Simulation summary

## NiSi2 (nickel disilicide) [Fm-3m, No. 225], O interstitial (O_i), P_H2O = P_H2 = 1 bar, solid solution only, compounds not considered
RPBE on rescaled r²SCAN geometries results
remark: not checked against measurements
log10 of the solubility in O atoms per host atom (100 °C): -22.4
log10 of the solubility in O atoms per host atom (400 °C): -13.1
log10 of the solubility in O atoms per host atom (800 °C): -8.6

## solute Ni atom at the [1-10] symmetric tilt CSL boundary Σ27(115) in fcc Cu, one solute per 1.00 nm² of boundary area
RPBE results
remark: the same calculation in r2SCAN missed its lab check
segregation energy from a substitutional site in bulk Cu (negative if bound) (most stable site): -0.03 eV

## surface obtained by adding 7.9 O atoms per nm² to bare Ru(0001), recoil ejection of O from the surface, PKA: outermost O with 3 O–Ru bonds to the surface, E_PKA = 5.819 eV, direction: outward normal, cell: 0.76 nm², temperature: 0 K, one trajectory
r²SCAN molecular dynamics results
rise of the O (at 6.74 fs): 0.53 Å
rise of the O (at 15.64 fs): 1.05 Å
rise of the O (at 29.13 fs): 1.58 Å
rise of the O (at 43.7 fs): 2.00 Å
rise of the O (at 67.7 fs): 2.55 Å

## hydroxylated monoclinic HfO2(-111), with 2.3 terminal OH, 2.3 bridging OH and 2.3 H2O per nm², O atom (bonded to H and C; accepting an H bond from O, donating an H bond to O) of intact adsorbed hexafluoroacetylacetone (enol), coverage 0.76 per nm²
r²SCAN ΔSCF on r²SCAN+rVV10 geometries results
remark: its lab check passed, but had no case like this; at best metastable, as a reacted form is lower; a bond of the surface opens
core-level O 1s binding energy (from the vacuum level of the adsorbate-free surface, calibrated to one measured line): 537.59 eV
core-level O 1s binding-energy shift (relative to the substrate's own line): 2.85 eV
initial-state part of the O 1s shift (relative to the substrate's own line): 1.40 eV
final-state (screening) part of the O 1s shift (relative to the substrate's own line): 1.45 eV

## bare AlN(10-10), ordered monolayer of the phosphonic acid C7H9O3P (R-PO(OH)2 → RPO3H* + H*, R = benzyl, H* on a surface anion), 2.59 molecules per nm², 2 per cell
rev-vdW-DF2 results
remark: not checked against measurements; protons moved, so the layer isn't quite the equation's product
reaction energy per molecule (from the uncoated surface and the gas, negative if favourable): -7.00 eV
reaction energy per area (from the uncoated surface and the gas, negative if favourable): -18.1 eV/nm²

## SnS2 (tin disulfide) [P-3m1, No. 164], 1T, tension along [10-10], other stresses relaxed
r²SCAN+rVV10 results
transverse strain (along [-12-10], at 1% tensile strain): -0.2 %
transverse strain (along [-12-10], at 2.5% tensile strain): -0.5 %
transverse strain (along [-12-10], at 5% tensile strain): -0.9 %
transverse strain (along [-12-10], at 7.5% tensile strain): -1.3 %
transverse strain (along [-12-10], at 10% tensile strain): -1.5 %
transverse strain (along [-12-10], at 12.5% tensile strain): -1.7 %

## the aqueous cleavage of the Si-O bond of Si(OSiH3)F2-OSiH3 (a cluster model of SiO2) by OH⁻, 6 further explicit waters, etchant at 1 mol/L, associative path
ωB97M-V/SMD//B3LYP-D4 results
remark: this method missed its lab check; the change with temperature is unreliable
Gibbs energy barrier at 80 °C (largest rise from the reactants or any minimum reached first): 70.9 kJ/mol
log10 of the Eyring rate per bond in s⁻¹ (80 °C, 1 mol/L of etchant): 2.4

## a single Al adatom at an A step (with a square microfacet) of Mg(0001)
RPBE results
remark: the same calculation in r2SCAN+rVV10 missed its lab check on metal adatoms; the adatom is metastable, as it's lower once it enters or rearranges the surface
adsorption energy at the step's foot, from the free atom (negative if bound): -2.837 eV

## a-In-Zn-O (cation ratio In:Zn = 5:1), metal with a share of the trapped electrons at interstitial H (charge -1; with two electrons trapped on metals)
HSE06 ΔSCF on r²SCAN geometries results
remark: not checked against measurements; a learned potential made the glass; most sites may ionize in a larger cell; some sites aren't minima in HSE06; most sites include a lasting rearrangement of the glass; most sites are probably less stable than at charge +1
scatter (1σ) of the core-level In 3d binding-energy shift (over 44 sites where that is In): 0.23 eV

## a-Al2O3/a-InGaZnO4 stack, O atom (bonded to 1 Ga at 1.80 Å, 1 In at 2.07 Å and 1 Zn at 2.16 Å; 4.2 Å from the defect's centre; 5.0 Å into the amorphous InGaZnO4 from the interface) at C on O's site with added H (charge +7; 2.8 Å into the amorphous InGaZnO4 from the interface) in a stack
PBEsol ΔSCF on HSE06 geometries results
remark: atoms' shifts narrowly missed their lab check; one small model of the interface; includes a wider rearrangement of the stack; an unsure alignment; atoms move off their sites
core-level O 1s binding-energy shift (relative to the mean line inside the amorphous InGaZnO4 without the defect): 0.55 eV
initial-state part of the O 1s shift (relative to the mean line inside the amorphous InGaZnO4 without the defect): 0.52 eV
final-state (screening) part of the O 1s shift (relative to the mean line inside the amorphous InGaZnO4 without the defect): 0.03 eV

## zircon-type hafnium silicate, Pt substituting for Si (Pt_Si)
DD-RSH-CAM results
highest stable charge: 2 e
lowest stable charge: -4 e

## hydroxylated (0001) surface of α-Al2O3 with a bridging OH density of 15.3 nm⁻², surface O atom (bonded to 2 Al, and to Si of the adsorbate; level with the adsorbate-free surface's top heavy atom; one of 2 alike) beside the adsorbed product of the step O-H* + O-SiH3* → (O)2SiH2* + H2 (earlier: SiH3(NiPr2) binds at O-H and loses NiPr2 as HNiPr2), 0.73 nm⁻² coverage
r²SCAN on r²SCAN+rVV10 geometries results
remark: the product may have lower forms
Bader charge of O (ground state): -1.65 e
Bader charge of O (with the core hole, counting its charge): -0.94 e
range of the initial-state O 1s shifts over the like atoms (highest less lowest): 0.13 eV

## a-InGaZnO4 functionalized with OH at 6.9 groups/nm², Zr atom (in C12H33N4Zr; bonded to 4 N, and to 2 O of the surface) of reacted Zr(NEtMe)4 (turned into C12H33N4Zr (with H from the slab, on Ga and O)), 0.43 nm⁻² coverage
r²SCAN ΔSCF on r²SCAN+rVV10 geometries results
remark: its lab check passed, but had no case like this; one small patch, and a learned potential made the glass; the surface is metastable, as it has a lower form; its calibration, in a metal, may not carry over; other products may be lower; less sure for a transition metal in a compound
core-level Zr 3d5/2 binding energy (from the vacuum level of the adsorbate-free surface, calibrated to one measured line): 185.34 eV

## the aqueous cleavage of the Si-N bond of Si(CH3)(OH)2-NHSiH3 (a cluster model of SiCN) by HF with HCl, 3 further explicit waters, etchant at 1 mol/L, its parts already together, associative path
ωB97M-V/C-PCM//B3LYP-D4 results
remark: this method missed its lab check
Gibbs energy of the reactant complex relative to the separated reactants (25 °C): -6.4 kJ/mol
Gibbs energy of the first transition state relative to the separated reactants (Si-F forms and H transfer, 25 °C): 19.0 kJ/mol
Gibbs energy of the intermediate relative to the separated reactants (adduct, 25 °C): -13.0 kJ/mol
Gibbs energy of the product complex relative to the separated reactants (25 °C): -88.2 kJ/mol

## MgO (magnesium oxide), Fe interstitial (Fe_i), net charge: +3, number of unpaired electrons: 5
r²SCAN results
on-site force constant of Fe (in any direction): 32.6 eV/Å²

## O-deficient, Ga-doped monoclinic ZrO2 (P21/c), 6.25% of cation sites holding Ga and 1.56% of O sites empty for charge neutrality, epitaxially strained to the (001) plane of the polar phase at +3% biaxial strain, in its own lowest-energy orientation, single Zr30Ga2O63 SQS
LDA results
remark: not checked against measurements; the polar phase is strongly distorted
energy relative to the polar Pca21 film: -92.1 meV per formula unit

## intermediate of the gas-phase reaction Hf(CH3O)3Cp + Si(OH)3(Si(OH)3) → Hf(Si(OH)3)(CH3O)2Cp + Si(OH)3(OCH3), singlet, whose only reacting bonds are the old Hf-O and the new Si-O; second reactant: a molecular model of an oxygen vacancy, which is an Si-Si bond; surface modeled: silica
ωB97X-D3(BJ) results
Si-O distance (bond that the reaction forms): 1.66 Å
Si-O Mayer bond order (bond that the reaction forms): 0.98

## Ti3SiC2 (titanium silicon carbide) [P6_3/mmc, No. 194], Li substituting for Si (Li_Si)
optB86b-vdW on r²SCAN geometries results
remark: not checked against measurements
solution energy (against bulk Li and bulk Si): 1.53 eV

## HfZrO4 (HZO) [Pc, No. 7], O vacancy complexed with a H interstitial (V_O–H_i), at an O site coordinated by 2 Hf and 2 Zr (mean distance 2.19 Å), magnetic moment 0 μB in charge state -1 and 1 μB in charge state -2, metastable configuration in charge state -2
HSE06 results
transition level above valence band (-1/-2): 5.33 eV
transition level below conduction band (-1/-2): 0.29 eV

## amorphous La2Si2O7, one Ne atom, at one cell's lowest site, centred 2.91 Å from the nearest atom of the undisturbed glass, closest contact Ne to O 2.92 Å
PBE0-D3(BJ) on r²SCAN+rVV10 geometries results
remark: not checked against measurements; a learned potential made the glass; a structure isn't fully relaxed
solution energy (from the free gas, negative if bound): -0.07 eV

## CH3CH(CH3)OH* dissociation to CH3CH(CH2)OH* and H* on the Ir(111) surface at a Cp precoverage of 1.9 nm⁻², in-plane cell area 1.61 nm²
harmonic transition-state theory on RPBE//rev-vdW-DF2 results
remark: the layer has a lower arrangement that the search missed; may be too fast, as any rise to the separated fragments isn't counted
log10 of the reaction probability per collision from the gas (300 °C, if the layer doesn't block it): -17.3

## [Co(C3H4N2)2(H2O)4]3+ in water, octahedral, singlet, ligand bound by 2 ring N, protonated at ring N ×2; ligand, in any protonation state: pyrazole
ωB97M-V/SMD//B3LYP-D4 with no outer waters results
Wiberg bond order from Co to the ligand's ring N: 0.47
lowest Wiberg bond order from Co to water: 0.29
highest Wiberg bond order from Co to water: 0.36

## reaction Ni(tmeda)Cl* + AlH(CH3)2Cl* → Ni(tmeda)(CH3)Cl* + AlH(CH3)Cl* on Al-terminated Ni2Al3(10-11), tmeda: tetramethylethylenediamine
harmonic transition-state theory on r²SCAN+rVV10//rev-vdW-DF2 results
remark: the same calculation in rev-vdW-DF2 missed its lab check on barriers; a bond is so stretched that an adsorbate may be little more than its pieces; the barrier may be far too high, as the path may not begin at the reactant's lowest pose
log10 of the backward rate constant in s⁻¹ (300 °C, per site at unit coverages): -1.1

## a-In-Zn-O (cation ratio In:Zn = 2:1), In atom (with a share of the trapped electrons; neighbours O at 2.05, 2.08 and 2.14 Å; nearest metal In at 2.78 Å; 5.04 Å from the defect) at interstitial H (charge -1; as a hydroxyl; nearest metals Zn at 2.4 Å, In at 2.5 Å, Zn at 2.8 Å, Zn at 2.8 Å and Zn at 2.9 Å)
r²SCAN results
remark: such values missed their lab check, which had only other elements; a learned potential made the glass; it may ionize in a larger cell; metals trap two of the electrons, and in HSE06 such forms are almost never as stable as charge +1; includes a lasting rearrangement of the glass
quadrupole coupling C_Q of ¹¹⁵In: -200 MHz
field-gradient asymmetry η: 0.88

## gaseous GeCl2(PH3), name: dichloro(phosphine)germanium
G0W0@ωB97X-D3(BJ)//ωB97X-D3(BJ) results
remark: not checked against measurements
binding energy of occupied level 9 (counted from the highest, with levels of like energy grouped): 22.4 eV
binding energy of occupied level 10 (counted from the highest, with levels of like energy grouped): 23.9 eV
binding energy of occupied level 11 (counted from the highest, with levels of like energy grouped): 24.6 eV

## a-Ga-Zn-O (cation ratio Ga:Zn = 1:2), O atom (bonded to 1 Ga and 3 Zn at 1.88 to 2.15 Å) (the higher in coupling of 2 such), pristine, quenched model 3
r²SCAN results
remark: such values missed their lab check; a learned potential made the glass
quadrupole coupling C_Q of ¹⁷O: -2.18 MHz
field-gradient asymmetry η: 0.77

## Al0.25Ga0.75As grown pseudomorphically on GaAs(001), Ga atom (bonded to 1 Ga at 2.37 Å and 3 As at 2.48 to 2.50 Å; bonded to the added Ga; 6.3 Å into the Al0.25Ga0.75As from the interface) at Ga on As's site (charge -2; 5.0 Å into the Al0.25Ga0.75As from the interface) in a stack
r²SCAN ΔSCF on HSE06 geometries results
remark: atoms' shifts narrowly missed their lab check; one small model of the interface; the alloy is an ordered stand-in
core-level Ga 2p binding-energy shift (relative to the same atom without the defect): -1.24 eV

## bixbyite Dy2O3, Pd-for-Dy substitution, on the 8a site with 6 O neighbours at a mean 2.28 Å
DD-RSH-CAM results
distance from the Pd atom to its nearest neighbour, O (charge -1): 2.30 Å
displacement of the Pd atom from the lattice site (charge -1): 0.00 Å
distance from the Pd atom to its nearest neighbour, O (charge -2): 2.37 Å
displacement of the Pd atom from the lattice site (charge -2): 0.00 Å
distance from the Pd atom to its nearest neighbour, O (charge -3): 2.08 Å
displacement of the Pd atom from the lattice site (charge -3): 1.27 Å

## Cl on O's site in amorphous In-Ga oxide (In:Ga = 1:5), mean over sites
HSE06 (relaxed in HSE06) results
remark: a learned potential made the glass; not checked against measurements; a lower hop is often missed; one hop doesn't show how mobile it is; the sites that gave a value needn't be typical
lowest single-hop barrier (charge +1, Cl moves to another place): 2.08 eV

## initially bare W(110), then modified (added F: 4.7 per nm²), recoil ejection of F from the surface, kick along the outward normal to the F atom, which has 3 F-W bonds to the surface and lies 0.12 Å below the highest atom, 0.85 nm² cell at 0 K
r²SCAN results
remark: this method missed its lab check on differences between elements' cohesive energies
frozen-atom removal energy (to take neutral F far away with every atom frozen): 5.17 eV

## diamond(100)-(2×1) surface whose dimer atoms each carry one F, etch step H(g) → H (on its neighbour C), with the surface's C-C parted (the first reaction of H• near the C-C back bond of (*C)2(*CF)CF), surface area of 1.01 nm² per cell
ωB97M-V//r²SCAN+rVV10 results
remark: r2SCAN+rVV10 missed its lab check on barriers; a higher saddle may lie on the way; another bond may react more easily; semilocal DFT tends to lower or remove radicals' barriers
activation barrier (from the adsorbed state): 1.77 eV
transition-state energy (relative to the separated reactants): 1.77 eV
reverse barrier: 1.05 eV

## RhAl (rhodium aluminide) [Pm-3m, No. 221], Ta substituting for Al (Ta_Al)
optB86b-vdW on r²SCAN geometries results
remark: not checked against measurements; may not be converged with the cell's size
solution energy (against bulk Ta and bulk Al): 1.85 eV